crystal, space group, case, method, result
orthorhombic Ba2CuO3, Immm, "chlorine atom occupying an oxygen lattice site (ClO) (next to 1 Cu), 1-in-15 replacement", r2SCAN, lattice constant a 3.792 angstrom; cell parameter along the b axis 4.265 angstrom; cell length c 13.18 angstrom; mean dopant–nearest-neighbour distance 2.220 angstrom; atomic volume change ΔΩ/Ω0 4.428 %
monoclinic Sn4HgSe5, C2/m, -, r2SCAN, lattice constant a 13.95 angstrom; cell parameter along the b axis 4.209 angstrom; cell length c 10.26 angstrom; D_calc 6.672 g/cc; avg. NN distance rNN 2.908 angstrom; β (conventional cell) 117.7 deg